Computed values

When Ir2PdGa3 (P4/mmm) (+3% [100]/[001] shear strain) is calculated with PBEsol, the N(E) within ~0.2 eV of EF is 0.243 states/eV per atom, the E_strained − E_unstrained is 1.842 meV/atom and the stress in shear is 1.574 GPa.
When In (I4/mmm) is calculated with rSCAN (remark: doubtful: the k-mesh, or the interpolation on it, may be too coarse), the N(E) within ~0.2 eV of EF is 0.414 states/eV per atom.
When Na2AuF (R-3m) is calculated with PBEsol, the N(E) within ~0.2 eV of EF is 0.175 states/eV per atom and the Fermi velocity averaged over the Fermi surface is 9.088 10⁵ m/s.
We ran PBEsol on Sr2Ag (Pnnm) (at 1 GPa) and found that its N(E) within ~0.2 eV of EF is 0.692 states/eV per atom.